Simulation summary

monoclinic KFeS2 (#15) | r²SCAN | separation of the two highest valence bands in the VBM spin channel: 0.21 eV
Gd2H2Br3Cl (P3m1) | r2SCAN+rVV10 | separation of the two highest valence bands in the VBM spin channel: 0.18 eV
triclinic Na4Cu(P3O9)2·4H2O (#2) | r²SCAN | separation of the two highest valence bands in the VBM spin channel: 0.92 eV | separation of the valence-band edges of the two spin channels: 0.69 eV
triclinic FeV(PO4)2(OH)2 (#2) | r2SCAN+U | separation of the two highest valence bands in the VBM spin channel: 0.00 eV
monoclinic AgPd2F5 (#12) | r²SCAN | separation of the two highest valence bands in the VBM spin channel: 0.71 eV
trigonal RbK2CmV2O8 (#164) | r²SCAN | separation of the two highest valence bands in the VBM spin channel: 0.05 eV
monoclinic BaCm2F8 (#12) | r²SCAN | separation of the two highest valence bands in the VBM spin channel: 0.00 eV
RbCeSn2Cl8 (C2/m) | r2SCAN+U | separation of the two highest valence bands in the VBM spin channel: 0.78 eV | separation of the valence-band edges of the two spin channels: 0.76 eV
monoclinic Pb2TcF8 (#12) | r²SCAN | separation of the two highest valence bands in the VBM spin channel: 0.01 eV
orthorhombic LiCrSnS4 (#74) | r²SCAN | separation of the two highest valence bands in the VBM spin channel: 0.00 eV
orthorhombic SrCa3Mn3TiO12 (#38) | r2SCAN+U | separation of the two highest valence bands in the VBM spin channel: 0.00 eV
rhombohedral Mn3TeO6 (#148) | r2SCAN+U | separation of the two highest valence bands in the VBM spin channel: 0.01 eV
orthorhombic Sr6Fe(CN2)2N3 (#18) | r²SCAN | separation of the two highest valence bands in the VBM spin channel: 0.00 eV
NaDyCu2F8 (I422) | r²SCAN | separation of the two highest valence bands in the VBM spin channel: 0.00 eV
rhombohedral Zn2V3O8 (#166) | r2SCAN+U | separation of the two highest valence bands in the VBM spin channel: 0.00 eV
tetragonal K2PdF5 (#123) | r²SCAN | separation of the two highest valence bands in the VBM spin channel: 1.21 eV
orthorhombic K2MnTiS4 (#70) | r2SCAN+rVV10 | separation of the two highest valence bands in the VBM spin channel: 0.23 eV
orthorhombic ZnCoPdO4 (#74) | r2SCAN+U | separation of the two highest valence bands in the VBM spin channel: 0.12 eV
CrV3O9 (C2/c) | r2SCAN+U | separation of the two highest valence bands in the VBM spin channel: 0.04 eV
tetragonal NaRuBr6 (#84) | r2SCAN+rVV10 | separation of the two highest valence bands in the VBM spin channel: 0.00 eV
Li2Cu5Si4O14 (P-1) | r²SCAN | separation of the two highest valence bands in the VBM spin channel: 0.00 eV
cubic NbVF6 (#225) | r2SCAN+U | separation of the two highest valence bands in the VBM spin channel: 0.48 eV
monoclinic K2CoPt2S4 (#12) | r²SCAN | separation of the two highest valence bands in the VBM spin channel: 0.34 eV
monoclinic Sr2NiWO6 (#12) | r2SCAN+U | separation of the two highest valence bands in the VBM spin channel: 0.01 eV